compound, system, method, aluminum-27 nuclear quadrupole coupling eQV_zz/h [MHz], Voronoi atomic spin population ρ [electrons]
wurtzite aluminium nitride, "carbon atom occupying a nitrogen lattice site next to a sulfur atom occupying a nitrogen lattice site, charge +1, spin 1/2, about Cs symmetry, nucleus: Al with 3 N at 1.85 to 1.86 Å and 1 S at 2.21 Å, 3.15 Å from the atom with the most spin", DD-PBE0 on HSE06 geometries, 12.5, 0.001